{"compound": "(101) surface of α-cristobalite SiO2 with 4.9 F/nm²", "system": "ligand transfer F* + BI3 → I* + BFI2, which hands I to a top Si atom (originally bonded to 3 O and 1 F), 1.63 nm² cell", "method": "r2SCAN+rVV10", "remark": "not checked against measurements", "adsorption energy before reaction (negative if bound) [eV]": -0.42, "reaction energy (from the separated reactants to the separated products) [eV]": -0.03, "reaction energy (from the separated reactants to the adsorbed products, before desorption) [eV]": -0.43, "desorption energy of the gaseous product [eV]": 0.41}